| compound | system | functional | remark | result |
|---|---|---|---|---|
| C_i near SiO2/4H-SiC on the polar (0001) and (0001̄) faces (model 3) | 0.6 Å into the amorphous SiO2 from interface 2, the C face, (000-1), of 4H-SiC against SiO2, bonded to 1 C + 1 O at charge +2, bonded to 1 C + 1 H + 2 Si at charge -2 | DFT-HSE06 | one site in one model; the defect moves or rebonds away from this site | net spin moment (charge state -1) 1 μB; length of the C atom's shortest bond, to O (charge state -1) 1.383 Å; intrinsic atomic orbital (IAO) charge of the C atom (charge state -1) -0.20 e; largest Hirshfeld spin of one atom, on C (charge state -1) 0.50 μB |
| an O vacancy with added 2 H near the interface of amorphous SiO2 on amorphous InGaZnO4 | 6.3 Å into the amorphous InGaZnO4 from interface 2 | DFT-HSE06 | one site in one model; its depth differs with its charge | net spin moment (charge state +2) 0.00 μB |